Calculated properties

the gas-phase protolysis Ti(N(CH3)2)3Cp + HI → Ti(N(CH3)2)3I + CpH by ωB97X-D3(BJ) => r(Ti–I) for the bond formed in the first product 2.63 Å, MBO of the newly formed Ti–I bond in product 1 0.97, q_Hirshfeld(Ti) in product 1 0.41 e, length of the newly formed H–C bond in the second product 1.11 Å, MBO(H–C) for the new bond in the second product 0.92